{"compound": "Pb4ZnSSe4", "space_group": "#87", "method": "GGA-PBEsol", "reciprocal of the direction-averaged inverse hole effective mass [mₑ]": 0.228}